BaAlSn3 (I4mm) by r²SCAN → avg. Im ε_inter for λ from 800 to 2500 nm 15
CaPd8Ga4 (I4/mmm) by r²SCAN → principal EFG component Vzz at the Ca site 0.29 ×10²¹ V/m², EFG asymmetry parameter η at the Ca site 0.00, magnitude of CQ(Ca) 0.288 MHz, highest NQR transition frequency for Ca 0.062 MHz, principal EFG component Vzz at the Ga site 6.24 ×10²¹ V/m², EFG asymmetry parameter η at the Ga site 0.12
LiMn2Fe2(PO4)4 (Pm) by r2SCAN+U → dNN(P–O) 1.49 Å, dNN(Fe–O) 1.88 Å, dNN(Mn–O) 1.89 Å, dNN(Li–O) 1.90 Å
YRuSi2 (Pnma) by r²SCAN → volume per atom 17 Å3/atom
CsNdCdTe3 (Cmcm) by r2SCAN+rVV10 shifted to the HSE06 gap → a-axis refractive index at 589 nm 2.99, refractive index nb at 589 nm 2.69, refractive index n in the crystallographic c direction at λ = 589 nm 2.91
La2FeAgN (P4/mmm) by r²SCAN → magnetic moment 0.0 μ_B/atom
Ag7SeF5 (Cmcm) by r²SCAN → dNN(Ag–F) 2.30 Å, dNN(Ag–Se) 2.70 Å
CsLi2BrCl2 (Cmcm) by r2SCAN+rVV10 → formation enthalpy -2.1 eV per atom
Sr3CaIrO6 (R-3c) by r²SCAN → ratio of bulk modulus to shear modulus 1.94, longitudinal sound velocity vL 5.53 km/s, shear-wave speed cs 3.06 km/s, average elastic wave velocity vm 3.41 km/s, Debye temperature 418 K, minimum phonon thermal conductivity 1.1 W/(m K)
V4Mo (R-3m) by r²SCAN → principal EFG component Vzz at the Mo site -1.31 ×10²¹ V/m², EFG asymmetry parameter η at the Mo site 0.00, magnitude of CQ(Mo) 0.699 MHz, highest NQR transition frequency for Mo 0.210 MHz
Sc2TiZn (P4/mmm) by r²SCAN → interband ε2 at 3 eV 11, interband ε2 at 5 eV 5.1
ZnTeO4 (Pnc2) by r2SCAN+SOC → hole-band spin splitting 0.00 meV, conduction band spin-splitting energy 0.00 meV
CaZn2Ga6 (P4/mmm) by r²SCAN → spectral reflectance R(λ) at 450 nm 81 %, spectral reflectance R(λ) at 550 nm 81 %, spectral reflectance R(λ) at 633 nm 80 %, spectral reflectance R(λ) at 650 nm 80 %
SiAs2Te4 (R-3m) by r2SCAN+rVV10 → interband ε2 at 0.5 eV 68, interband ε2 at 0.75 eV 85, interband ε2 at 1 eV 113, interband ε2 at 1.25 eV 97, interband ε2 at 1.5 eV 55, interband ε2 at 2 eV 53
C4H8Cl2GeO2 (C2/c) by r2SCAN+rVV10 → mean Bader charge on germanium atoms 1.22 e, mean Bader charge on hydrogen atoms 0.06 e, mean Bader charge on carbon atoms 0.45 e, mean Bader charge on oxygen atoms -1.12 e, mean Bader charge on chlorine atoms -0.63 e
AgIn4 (I4/m) by r²SCAN → lightness in the CIE L*a*b* color space 95, a* coordinate in CIELAB color space 0.00, CIELAB yellow-blue coordinate b* 0.00, chroma (C*ab) 0.00
PbIn2CrF8 (P-1) by r2SCAN+U → per-atom electron population of the occupied Pb(6s) states 1.9, barycentre of the filled part of the Pb 6s band referenced to the valence band edge Ev -6.32 eV, per-atom electron population of the occupied Pb(6p) states 0.6, barycentre of the filled part of the Pb 6p band referenced to the valence band edge Ev -5.48 eV, per-atom electron population of the occupied In(5s) states 0.8, barycentre of the filled part of the In 5s band referenced to the valence band edge Ev -4.49 eV
AgCu2SiS4 (I-42m) by r²SCAN → volume per atom 19 Å3/atom
Ba2MnCrO6 (C2/m) by r2SCAN+U → electron effective mass 4.80 m_e
Sr4MgAg3 (Pmm2) by r²SCAN → volume per atom 33 Å3/atom
C14H19NO2 (P21) by r2SCAN+SOC → hole-band spin splitting 1 meV, conduction band spin-splitting energy 0.00 meV
Sr3Ni2Sb4 (C2/m) by r2SCAN+rVV10 → volume-specific absorption cross-section σ_abs/V of a small sphere in H₂O (400–700 nm) 16 μm²/μm³, volume-specific absorption cross-section σ_abs/V of a small sphere in H₂O (700–1350 nm) 4.7 μm²/μm³
Ca6Sb2AsP (P21/c), recoil-free γ-ray resonance absorption by antimony-121 by r2SCAN+rVV10 → isomer shift at Sb nuclei (InSb standard) 1.31 mm/s, Sb quadrupole interaction eQV_zz 2.13 mm/s, principal EFG component Vzz at the Sb site -4.86 ×10²¹ V/m², EFG asymmetry parameter η at the Sb site 0.41
AcAgHg2F8 (I-4m2) by r2SCAN+SOC → SOC-induced split-off energy of the valence band 0.20 eV, hole-band spin splitting 4 meV, conduction band spin-splitting energy 0.00 meV